First-principles data

Sn-substituted Pca2₁ Hf0.5Zr0.5O2, 6.25% of cation sites, (111) thin film, in-plane biaxial strain 0%, one Hf15Zr15Sn2O64 quasirandom supercell, homogeneous ferroelectric switching with the path passing through the tetragonal polymorph by r²SCAN (remark: not checked against measurements) -> ferroelectric switching barrier 58.3 meV per formula unit, energy difference between the reversed and initial states at fixed dopant positions 1.5 meV per formula unit, spontaneous polarization P_s (half the switched charge along c) 49.7 μC/cm²
non-crystalline In-Zn oxide of metal composition In:Zn = 1:1, In atom (bonded to 5 O; 3.60 Å from the defect) at an O vacancy (charge 0; the missing O was bonded to 3 In; nearest metals In at 2.0 Å, In at 2.3 Å, In at 2.6 Å, Zn at 3.2 Å and Zn at 3.3 Å) by HSE06 on r2SCAN geometries (remark: such values missed their lab check, which had only other elements; a learned potential made the glass; it may ionize in a larger cell) -> quadrupole coupling constant C_Q of ¹¹⁵In -304 MHz
TiO2(001) (anatase, hydroxylated, terminal OH at 4.7 nm⁻²), Si atom (bonded to 3 O and C, and to O of the surface) of intact adsorbed Si(nPr)(OMe)3, adsorption density 0.78 nm⁻² by r2SCAN+rVV10 (remark: the real surface's full reconstruction is left out) -> shortest Si–O bond length 1.66 Å, maximum Si–O bond length 1.81 Å, bond distance R(Si–C) 1.87 Å, Si–O bond length to the surface 1.71 Å, height above the topmost non-hydrogen atom of the adsorbate-free surface 0.7 Å
amorphous SiO2 surface with an OH density of 4.1 nm⁻², reaction O-H* + O-V(NMe2)3* → (O)2V(NMe2)2* + HNMe2 (later ligand exchange; following O-H* + V(NMe2)4 → O-V(NMe2)3* + HNMe2; the grafted V is bonded to one O of the surface), 1.45 nm² supercell by transition-state theory on rev-vdW-DF2//r2SCAN+rVV10 (remark: r2SCAN+rVV10 missed its lab check on barriers; a higher saddle may lie on the way; one patch of a glass that a learned potential made; the products lie above the transition state) -> log10 of the rate coefficient for crossing the barrier, in s⁻¹, at 100 °C 6.4, log10 of the rate coefficient for crossing the barrier, in s⁻¹, at 200 °C 7.6, log10 of the rate coefficient for crossing the barrier, in s⁻¹, at 300 °C 8.5, log10 of the rate coefficient for crossing the barrier, in s⁻¹, at 400 °C 9.0
Si(CH3)(OH)2–OSi(OH)3 + HF2⁻(aq) (Si–O cleavage, low-k SiCOH cluster model), microsolvated by 3 extra waters, 1 mol/L etchant, associative route by r2SCAN-D4/SMD//B3LYP-D4 (remark: this method missed its lab check) -> G_rel of the 1st intermediate (adduct, T = 25 °C, referenced to separated reactants) 35.5 kJ mol⁻¹
wurtzite AlN (space group P63mc), O on N's site next to Si on Al's site, charge 0, Cs symmetry, local vibrational mode: the highest of 2, mostly of atoms other than the defect's O and Si, in a phonon gap by PBEsol at r2SCAN's lattice (remark: its lab check passed, but had no case like this) -> harmonic vibrational wavenumber 601 cm^-1
monoclinic HfO2 (space group P21/c), Ca on Hf's site next to Nb on Hf's site, in its lowest form at each charge by r²SCAN (remark: the supercell may bias an open shell's anisotropy; not checked against measurements) -> minimum principal component of the elastic dipole tensor, charge state -2, Fermi level at the valence band maximum (positive for expansion) 4.8 eV, intermediate principal double-force moment of the defect (elastic dipole, positive = expansive), charge -2, Fermi level at the top of the valence band 7.3 eV, largest principal value of the elastic dipole tensor in charge state -2 with the Fermi level at the VBM (positive for lattice expansion) 15.8 eV
asymmetric 61.9° grain boundary (1 -5 5)/(-7 -1 1) (Σ17) in A15 Mo3Si by RPBE (remark: not checked against measurements) -> grain boundary energy per unit area 1.62 J m-2